Computed values

Within DFT-r2SCAN, Sn substituting for Ga (site 2 of 2) in Ga3AlP2Sb2 in Cmm2 (1 in 12) is found to have a unit-cell edge length a of 8.323 Å, a b-axis length of 8.218 Å, a lattice constant c of 5.823 Å, a ⟨d⟩ from the doped site to its 4 NNs of 2.683 Å and a ΔV_atom/V_atom of 2.028 %.
Ta₃Ti₂V₂C₇ in No. 166 was studied in DFT-r2SCAN, where its formation energy equals -0.79 eV atom⁻¹.
Within LAK, Pd₃SeSTe₄ in No. 8 is found to have a DOS within ~0.4 eV of E_F of 0.434 states/eV per atom.
Ca₄GeTe₅ in No. 79 was studied in DFT-PBEsol, where its harmonic average of the effective mass of holes over crystal directions equals 0.723 m_e.